DFT results

Calculations on Pb2ZrTiO6 (Pmm2) (started as Pm) with PW91 yield a theoretical band gap of 2.3 eV. Calculations on Zn3S2Se (I-4m2) with HSE06+D3(BJ) yield a theoretical band gap of 3.1 eV. Calculations on lithium lanthanum titanium oxide (LiLaTi2O6) (I-42m) with PBEsol0 yield a theoretical band gap of 4.3 eV. Calculations on orthorhombic SiS2 (-0.75% uniaxial strain along [010]) with r²SCAN yield a theoretical band gap of 3.0 eV. Calculations on TiO2(B) (C2/m) (+1.2% uniaxial strain along [010]) with GGA-PBEsol yield a theoretical band gap of 2.7 eV. When TiO2 (TiO2 (B), C2/m) is measured, the band gap is 3.0 eV (n-type). Calculations on Ga2SeS (P-6m2) (-1.5% biaxial strain in the (0001) plane) with r²SCAN yield a theoretical band gap of 1.7 eV. Calculations on beryllium cadmium mercury telluride (BeCd2HgTe4) (Pm) with revPBE (remark: doubtful: the cell isn't fully relaxed) yield a theoretical band gap of 0.7 eV. Calculations on FeCo3PtNi3 (P-4m2) with GGA-PBEsol yield a theoretical band gap of 0.0 eV. With GGA-PBEsol, we obtain for Cd3S2Se (C2/m) (remark: doubtful: the gap is so narrow that the bands may be crossed or inverted) a theoretical band gap of 0.1 eV. With r²SCAN, we obtain for hafnium zirconium silicide (HfZr3Si4) (Pmm2) (on the lattice of HfTi3Si4) a theoretical band gap of 0.0 eV. Calculations on tantalum niobium phosphide (TaNb3P4) (C2) (+2.25% uniaxial strain along [100], other dimensions held) with HSE yield a theoretical band gap of 0.0 eV. Calculations on 4H-SiC (P63mc) (at 5 GPa) with GW (G0W0@PBEsol) yield a theoretical band gap of 3.2 eV. Experimentally, SiC (4H, P63mc) at ambient pressure has a band gap of 3.2 eV (300 K). Calculations on cesium platinum selenide (CsPt2Se3) (R-3m) (at 6 GPa) with HSE06@PBE yield a theoretical band gap of 1.5 eV. Calculations on fluorite-type SrCl2 (Fm-3m) with GGA-PBEsol yield a theoretical band gap of 5.2 eV. In experiments on it, the band gap is 7.5 eV. Calculations on ZrSeTe (P63mc) (on the lattice of MoSeTe) with PBE+D3(BJ) yield a theoretical band gap of 0.0 eV. With HSE06@PBE, we obtain for Ge2SiN4 (I-42d) (-2.25% biaxial strain in the (100) plane, other dimensions held) a theoretical band gap of 4.6 eV. With GFN1-xTB (tight binding), we obtain for GeSi3C6 (R3m) (at 1.5 GPa) a theoretical band gap of 0.0 eV. Calculations on In2SeS (Pmn21) with GGA-PBE yield a theoretical band gap of 0.6 eV. With HSEsol, we obtain for Ga2PSb (P-4m2) (+3% biaxial strain in the (001) plane) a theoretical band gap of 0.7 eV. Calculations on Al4PAs2Sb (Amm2) with r2SCAN+D3(BJ)-ATM yield a theoretical band gap of 1.1 eV. With GGA-PBE, we obtain for the Ru-Ir-Ni compound Ru2IrNi (P3m1) a theoretical band gap of 0.0 eV. With HSE06+D3(BJ), we obtain for Mg4SnGeSi2N8 (P1) (+1% uniaxial strain along [001]) a theoretical band gap of 4.0 eV. Calculations on Ga3PAsSb (Imm2) (+2.4% uniaxial strain along [001], other dimensions held) with HSE06@PBE yield a theoretical band gap of 0.8 eV. Calculations on cesium lanthanum tin oxide (CsLaSn2O6) (I-42m) with RPBE yield a theoretical band gap of 1.2 eV.